First-principles data

- 4H-silicon carbide, v_Si, 4H polytype, charge -4, on the Si site with 4 C at 1.88 to 1.89 Å: DFT-r2SCAN (remark: such values missed their lab check; the frozen core may make Si's shifts 10 to 20% too large) mean initial-state Si 2p binding energy shift from the pristine crystal for 5 atoms at 3.0 Å from the defect centre, 3rd highest in value of 3 inequivalent sets there -1.91 eV, ΔEB(Si 2p) relative to the perfect crystal (initial state, mean of 4 atoms 3.0 Å from the defect centre, 2nd highest value among 3 kinds of site there) -1.87 eV, initial-state Si 2p core-level binding energy shift relative to pristine bulk, averaged over 3 atoms at 3.0 Å from the defect center (highest value among 3 inequivalent site types at that distance) -1.80 eV
- diamond cubic silicon, Al_Si–Oᵢ center, charge +1: DFT-r2SCAN (remark: such values missed their lab check; one k-point can split like atoms by about 0.3 eV; the frozen core may make Si's shifts 10 to 20% too large) initial-state Si 2p core-level shift (CLS) in binding energy vs. pristine bulk, mean over 4 atoms 4.5 Å from the defect centre 0.29 eV